Calculated properties

| Compound | Functional | Remark | Result |
|---|---|---|---|
| Σ3 (110) twist grain boundary in fcc Ir | DFT-PBEsol | the same calculation in r2SCAN missed its lab check | GB energy 1.432 J m-2 |
| Σ3 [1-10] asymmetric tilt grain boundary joining the (441) and (225) planes in rocksalt MgO | DFT (r2SCAN) | not checked against measurements | GB energy 1.773 J m-2; excess volume per unit area 0.36 Å |
| (116)[1-10] symmetric tilt boundary (Σ19) in a bcc molybdenum bicrystal | RPBE | the same calculation in r2SCAN missed its lab check | GB energy 1.921 J m-2 |
| asymmetric 51.7° grain boundary (6 -8 5)/(2 0 -1) (Σ25) in fluorite CoSi2 | RPBE | not checked against measurements; may depend on the cell's size | GB energy 1.05 J m-2 |
| Σ3 [1-10] asymmetric tilt grain boundary joining the (22-1) and (001) planes in rocksalt TaC | RPBE | not checked against measurements | GB energy 1.862 J m-2 |
| Σ17 (334)[1-10] symmetric tilt grain boundary in CsCl-type RuAl | DFT (r2SCAN) | not checked against measurements | GB energy 1.644 J m-2; excess volume per unit area 0.33 Å |
| Σ9 (7 7 10)/(-1 -1 14)[1-10] asymmetric tilt grain boundary in bcc W | DFT (r2SCAN) | this method missed its lab check | GB energy 2.905 J m-2; excess volume per unit area 0.35 Å |
| Σ5(430)/(100)[001] asymmetric tilt GB in fcc Rh | RPBE | the same calculation in r2SCAN missed its lab check | GB energy 1.441 J m-2 |